According to DFT-PBEsol, MnPdTe₂ [P3̄m1] (-0.5% axial strain in the [0001] direction) has a net magnetic moment of 0.87 μB per atom.